Simulation summary

orthorhombic LaAuInGa$_2$ (Imm2), (100) slab, film 8.7 angstroms in thickness by r2SCAN+D3(BJ) => density of states N(E) averaged over approximately E$_F$ ± 0.2 eV 0.593 states/eV per atom
Mg$_2$LaAs$_2$, (10$\bar{1}$1) surface slab, thickness t ≈ 10 Å (ordered-cell indices), Sb substitution at the outermost As sites by PBEsol => density of states N(E) averaged over approximately E$_F$ ± 0.2 eV 0.510 states/eV per atom
tetragonal MgSc$_3$Ru$_2$ (P4/mmm) by r2SCAN (remark: doubtful) => density of states N(E) averaged over approximately E$_F$ ± 0.2 eV 0.613 states/eV per atom
monoclinic PtTa$_2$S$_6$ (C2/m), atomically thin sheet, 2 layers thick by r2SCAN+D3(BJ) => density of states N(E) averaged over approximately E$_F$ ± 0.2 eV 0.110 states/eV per atom
rhombohedral Ni3Se2 (R32), (10-10) surface, 10.3 Å film by r2SCAN+rVV10 => density of states N(E) averaged over approximately E$_F$ ± 0.2 eV 0.611 states/eV per atom
monoclinic Y$_2$OBr$_2$ (C2/m), atomically thin sheet, 1 layer thick by rVV10 => density of states N(E) averaged over approximately E$_F$ ± 0.2 eV 0.603 states/eV per atom
HfCo$_6$Zn$_5$, (010) surface slab, roughly 12 Å in thickness, a {110} face of the cubic parent, outermost zinc substituted with indium by WC => density of states N(E) averaged over approximately E$_F$ ± 0.2 eV 1.197 states/eV per atom
rhombohedral Ni$_3$Ag$_3$Sn$_2$ (R$\bar{3}$m) by r2SCAN+rVV10 => density of states N(E) averaged over approximately E$_F$ ± 0.2 eV 0.400 states/eV per atom
Ti6GaN (R-3), (11-20) surface, 11.5 Å film by PBEsol => density of states N(E) averaged over approximately E$_F$ ± 0.2 eV 1.220 states/eV per atom
ZrIrAs (P-6m2), (11-20) surface, 10.8 Å film by r2SCAN => density of states N(E) averaged over approximately E$_F$ ± 0.2 eV 0.464 states/eV per atom
monoclinic HfTi$_4$MoN$_6$ (C2/m), (110) slab, film 8.6 angstroms in thickness by PBEsol => density of states N(E) averaged over approximately E$_F$ ± 0.2 eV 0.437 states/eV per atom
RuCu (P-6m2), (11-20) surface, 7.8 Å film by BLYP (remark: doubtful) => density of states N(E) averaged over approximately E$_F$ ± 0.2 eV 1.339 states/eV per atom
Ti5In (P-62m), (10-10) surface, 17.5 Å film by PBEsol => density of states N(E) averaged over approximately E$_F$ ± 0.2 eV 1.325 states/eV per atom
monoclinic SiC (Cm) by r2SCAN => density of states N(E) averaged over approximately E$_F$ ± 0.2 eV 0.135 states/eV per atom
trigonal Nb$_3$VGa$_2$C$_2$ (P3m1), (11$\bar{2}$0) slab, film 7.7 angstroms in thickness by r2SCAN => density of states N(E) averaged over approximately E$_F$ ± 0.2 eV 0.659 states/eV per atom
Y3AuAl3Si2 (P-62m), (10-10) surface, 6.0 Å film by mBEEF => density of states N(E) averaged over approximately E$_F$ ± 0.2 eV 0.208 states/eV per atom
tetragonal La$_4$Ag$_3$Cu (P4/mmm), (110) slab, film 13.1 angstroms in thickness by HSE06 (remark: doubtful) => density of states N(E) averaged over approximately E$_F$ ± 0.2 eV 0.727 states/eV per atom
tetragonal CuZn$_2$Al (I4/mmm), (100) slab, film 5.6 angstroms in thickness by r2SCAN+D4 (remark: doubtful) => density of states N(E) averaged over approximately E$_F$ ± 0.2 eV 0.337 states/eV per atom
cubic In$_3$Sn (Pm$\bar{3}$m), (111) slab, film 13.6 angstroms in thickness by HISS (remark: doubtful) => density of states N(E) averaged over approximately E$_F$ ± 0.2 eV 0.487 states/eV per atom
CsCl-type SmTl by r2SCAN+SOC => density of states N(E) averaged over approximately E$_F$ ± 0.2 eV 3.988 states/eV per atom, highest spin magnetic moment among all atomic sites 5.395 μ_B, magnitude of the largest atomic orbital magnetic moment 0.855 μ_B
orthorhombic Ta$_2$Ge (Pnma), (100) slab, film 13.6 angstroms in thickness by LDA => density of states N(E) averaged over approximately E$_F$ ± 0.2 eV 0.560 states/eV per atom
tetragonal Mg$_3$Au$_2$Zn (P4/mmm) by r2SCAN => density of states N(E) averaged over approximately E$_F$ ± 0.2 eV 0.262 states/eV per atom
Sc4Ir2Rh (R-3m) by r2SCAN => density of states N(E) averaged over approximately E$_F$ ± 0.2 eV 0.561 states/eV per atom
monoclinic Ge$_2$Si$_2$C (Cm) by r2SCAN => density of states N(E) averaged over approximately E$_F$ ± 0.2 eV 0.030 states/eV per atom
trigonal PtAg (P$\bar{3}$m1), (10$\bar{1}$1) slab, film 9.3 angstroms in thickness by HSE06 => density of states N(E) averaged over approximately E$_F$ ± 0.2 eV 0.557 states/eV per atom
monoclinic TaNb$_{10}$ (C2/m), (001) slab, film 14.1 angstroms in thickness by HSE12s => density of states N(E) averaged over approximately E$_F$ ± 0.2 eV 0.928 states/eV per atom
monoclinic NiV$_2$Se$_6$ (C2/m), atomically thin sheet, 2 layers thick by r2SCAN+D3(BJ) => density of states N(E) averaged over approximately E$_F$ ± 0.2 eV 0.290 states/eV per atom
orthorhombic La$_3$Al$_2$Sn$_2$ (Immm), (100) slab, film 4.4 angstroms in thickness by HSEsol => density of states N(E) averaged over approximately E$_F$ ± 0.2 eV 0.957 states/eV per atom
CeCoGe (P4/nmm), (100) surface, 6.1 Å film by PBEsol => density of states N(E) averaged over approximately E$_F$ ± 0.2 eV 2.675 states/eV per atom, spin polarization near the Fermi level 69.49 %, highest spin magnetic moment among all atomic sites 0.656 μ_B
Ag7Cu3 (P4/mmm), (110) surface, 6.0 Å film by optB88-vdW (remark: doubtful) => density of states N(E) averaged over approximately E$_F$ ± 0.2 eV 0.251 states/eV per atom
Ta2CN (P-6m2), (11-20) surface, 4.5 Å film by optB88-vdW => density of states N(E) averaged over approximately E$_F$ ± 0.2 eV 0.756 states/eV per atom
hexagonal MgLaCu$_2$ (P6$_3$/mmc), (10$\bar{1}$0) slab, film 11.9 angstroms in thickness by r2SCAN+SOC => density of states N(E) averaged over approximately E$_F$ ± 0.2 eV 0.816 states/eV per atom